According to transition-state theory on RPBE//r2SCAN+rVV10, the reaction N-H* + SiH2I2 → N-SiH2I* + HI (first ligand exchange) on β-Si3N4 (0001) surface with NH2 and NH densities of 6.0 and 6.0 nm⁻², respectively (cell cross-section 1.50 nm² parallel to the surface) (remark: r2SCAN+rVV10 missed its lab check on barriers; the products lie above the transition state) has a log10(rate/s⁻¹) per free site from the gas at 1 Torr, 100 °C of -9.6, a log10(rate/s⁻¹) per free site from the gas at 1 Torr, 200 °C of -7.7, a log10(rate/s⁻¹) per free site from the gas at 1 Torr, 300 °C of -6.5 and a log10(rate/s⁻¹) per free site from the gas at 1 Torr, 400 °C of -5.6.
According to transition-state theory on HSE06-D3(BJ)//r2SCAN+rVV10, the reaction O-H* + MoO2Cl2 → O-MoO2Cl* + HCl (first ligand exchange) on hydroxylated rutile SnO2(110) with terminal OH at 4.7 nm⁻² and bridging OH at 4.7 nm⁻² (cell cross-section 1.29 nm² parallel to the surface) (remark: r2SCAN+rVV10 missed its lab check on barriers; sensitive to the slab's thickness) has a log10(rate/s⁻¹) per free site from the gas at 1 Torr, 300 °C of 4.2, a log10(rate/s⁻¹) per free site from the gas at 1 Torr, 400 °C of 3.7, a log10 of the rate constant in s⁻¹ from the adsorbed state at 100 °C of 4.6, a log10 of the rate constant in s⁻¹ from the adsorbed state at 200 °C of 6.5, a log10 of the rate constant in s⁻¹ from the adsorbed state at 300 °C of 7.7 and a log10 of the rate constant in s⁻¹ from the adsorbed state at 400 °C of 8.6.
At the transition-state theory on ωB97M-V//r2SCAN+rVV10 level, the reaction O-H* + MoOCl4 → O-MoOCl3* + HCl (first ligand exchange) on α-cristobalite SiO2(101) terminated by 4.9 non-geminal single silanol groups per nm² (cell cross-section 1.63 nm² parallel to the surface) (remark: r2SCAN+rVV10 missed its lab check on barriers; the products lie above the transition state) shows a log10(rate/s⁻¹) per free site from the gas at 1 Torr, 100 °C of 4.4, a log10(rate/s⁻¹) per free site from the gas at 1 Torr, 200 °C of 3.5, a log10(rate/s⁻¹) per free site from the gas at 1 Torr, 300 °C of 3.0, a log10(rate/s⁻¹) per free site from the gas at 1 Torr, 400 °C of 2.7, a log10 of the rate constant in s⁻¹ from the adsorbed state at 100 °C of 4.7 and a log10 of the rate constant in s⁻¹ from the adsorbed state at 200 °C of 6.5.
At the transition-state theory on rev-vdW-DF2//r2SCAN+rVV10 level, the reaction Si2H6(g) → Si2H5* + H* (dissociative adsorption) at two neighbouring top atoms (bare Si and bare Si) on otherwise hydrogen-covered silicon (111) surface (cell cross-section 1.15 nm² parallel to the surface) (remark: r2SCAN+rVV10 missed its lab check on barriers; the saddle may be that of another motion) shows a log10(rate/s⁻¹) per free site from the gas at 1 Torr, 600 °C of 4.2, a log10(rate/s⁻¹) per free site from the gas at 1 Torr, 800 °C of 3.8, a log10(rate/s⁻¹) per free site from the gas at 1 Torr, 1000 °C of 3.6, a log10 of the rate constant in s⁻¹ from the adsorbed state at 400 °C of 11.5, a log10 of the rate constant in s⁻¹ from the adsorbed state at 600 °C of 11.5 and a log10 of the rate constant in s⁻¹ from the adsorbed state at 800 °C of 11.6.
According to transition-state theory on RPBE//r2SCAN+rVV10, the etch step *Ga + *OH + HCl(g) → *Ga-Cl + H2O(g) (HCl turning OH into H2O) on (0001)-oriented GaN whose top Ga sites are 75% OH-covered and otherwise H2O-covered (simulation cell with a 1.05 nm² cross-section parallel to the surface) (remark: not checked against measurements; a higher saddle may lie on the way; other bonds change too; the polar slab has an unscreened field; the products lie above the transition state; the saddle covers only a later part of the step; the saddle may be that of another motion; the surface is metastable, as it has a lower form) has a log10(rate/s⁻¹) per free site, from the gas at 1 Torr and 250 °C of -1.4 and a log10(rate/s⁻¹) per free site, from the gas at 1 Torr and 600 °C of -0.5.
At the transition-state theory on r2SCAN+rVV10 level, the etch step HF(g) → F (on 1 Al) + H (on 3 Al) (HF breaking its H-F bond) on bare Al(111) (1.10 nm² cell) (remark: not checked against measurements) shows a log10(rate/s⁻¹) per free site, from the gas at 1 Torr and 25 °C of 4.0, a log10(rate/s⁻¹) per free site, from the gas at 1 Torr and 250 °C of 3.7, a log10(rate/s⁻¹) per free site, from the gas at 1 Torr and 600 °C of 3.6, a log10 of the rate constant (s⁻¹) from the adsorbed state at 25 °C of 9.7 and a log10 of the rate constant (s⁻¹) from the adsorbed state at 250 °C of 10.3.
At the transition-state theory on rev-vdW-DF2//r2SCAN+rVV10 level, the etch step (*Ge)2GeF2 + HF(g) → (*Ge)GeF3 + *GeH (HF breaking the Ge-Ge back bond; once the site has reacted with 1 F2) on Ge(111) with a single fluorine atom chemisorbed on each first-layer germanium atom (computational cell spanning 1.25 nm² in the surface plane) (remark: r2SCAN+rVV10 missed its lab check on barriers; an adsorbed atom starts beneath the surface; other bonds change too) shows a log10(r/s⁻¹) for barrier crossing per vacant site from the gas at 1 Torr and 25 °C of -9.2, a log10(r/s⁻¹) for barrier crossing per vacant site from the gas at 1 Torr and 250 °C of -3.6, a log10(r/s⁻¹) for barrier crossing per vacant site from the gas at 1 Torr and 600 °C of -0.5, a log10 of the rate constant in s⁻¹ for reaction from the adsorbed state at 25 °C of -3.8, a log10 of the rate constant in s⁻¹ for reaction from the adsorbed state at 250 °C of 3.6 and a log10 of the rate constant in s⁻¹ for reaction from the adsorbed state at 600 °C of 7.5.
At the transition-state theory on HSE06-D3(BJ)//r2SCAN+rVV10 level, the reaction SiH2Cl2(g) → SiH2Cl* + Cl* (dissociative adsorption) at the two atoms of one dimer (bare Si and bare Si) on otherwise H-covered Si(001)-2×1, with one Ge atom in the nearest like top site that isn't bonded to the site (2.36 nm² cell) (remark: r2SCAN+rVV10 missed its lab check on barriers) shows a log10(rate/s⁻¹) per free site from the gas at 1 Torr, 400 °C of 4.5, a log10(rate/s⁻¹) per free site from the gas at 1 Torr, 600 °C of 3.8, a log10(rate/s⁻¹) per free site from the gas at 1 Torr, 800 °C of 3.4 and a log10(rate/s⁻¹) per free site from the gas at 1 Torr, 1000 °C of 3.2.
According to transition-state theory on RPBE//r2SCAN+rVV10, the reaction PH3(g) → PH2* + H* (dissociative adsorption) at two atoms of one trimer (bare As and bare As) on clean GaAs(111)B-2×2 (1.66 nm² cell) (remark: r2SCAN+rVV10 missed its lab check on barriers) has a log10(rate/s⁻¹) per free site from the gas at 1 Torr, 400 °C of -10.7, a log10(rate/s⁻¹) per free site from the gas at 1 Torr, 550 °C of -8.1 and a log10(rate/s⁻¹) per free site from the gas at 1 Torr, 700 °C of -6.3.
At the transition-state theory on HSE06-D3(BJ)//r2SCAN+rVV10 level, the reaction H2O(g) → OH* + H* (dissociative adsorption; OH goes to the Si atom and H to the C atom) at two bonded surface atoms (bare Si and bare C) on otherwise H-covered 4H-SiC(11-20) (cell cross-section 1.07 nm² parallel to the surface) (remark: r2SCAN+rVV10 missed its lab check on barriers) shows a log10(rate/s⁻¹) per free site from the gas at 1 Torr, 1600 °C of 4.7, a log10 of the rate constant in s⁻¹ from the adsorbed state at 1350 °C of 12.6 and a log10 of the rate constant in s⁻¹ from the adsorbed state at 1600 °C of 12.6.
According to transition-state theory on HSE06-D3(BJ)//r2SCAN+rVV10, the ligand transfer F* + SiHCl(CH3)2 → Cl* + SiHF(CH3)2, which hands Cl to a top In atom (originally bonded to 3 O and 3 F) on fluorinated bixbyite In2O3(111), with 3.4 F per nm² (1.78 nm² cell) (remark: r2SCAN+rVV10 missed its lab check on barriers) has a log10(rate/s⁻¹) per free site, from the gas at 1 Torr and 150 °C of -2.9, a log10(rate/s⁻¹) per free site, from the gas at 1 Torr and 250 °C of -2.2, a log10(rate/s⁻¹) per free site, from the gas at 1 Torr and 350 °C of -1.8, a log10 of the rate constant (s⁻¹) from the adsorbed state at 150 °C of 2.9, a log10 of the rate constant (s⁻¹) from the adsorbed state at 250 °C of 4.6 and a log10 of the rate constant (s⁻¹) from the adsorbed state at 350 °C of 5.8.
At the transition-state theory on rev-vdW-DF2//r2SCAN+rVV10 level, the reaction GeH4(g) → GeH3* + H* (dissociative adsorption) at the two atoms of one dimer (bare Si and bare Si) on clean Si(001)-(2×1) with one Sb substituted at the closest like top-layer site that is not bonded to the reaction site (cell cross-section 2.36 nm² parallel to the surface) (remark: r2SCAN+rVV10 missed its lab check on barriers) shows a log10(rate/s⁻¹) per free site from the gas at 1 Torr, 400 °C of 2.4, a log10(rate/s⁻¹) per free site from the gas at 1 Torr, 600 °C of 2.6, a log10(rate/s⁻¹) per free site from the gas at 1 Torr, 800 °C of 2.7, a log10(rate/s⁻¹) per free site from the gas at 1 Torr, 1000 °C of 2.8, a log10 of the rate constant in s⁻¹ from the adsorbed state at 400 °C of 9.6 and a log10 of the rate constant in s⁻¹ from the adsorbed state at 600 °C of 10.2.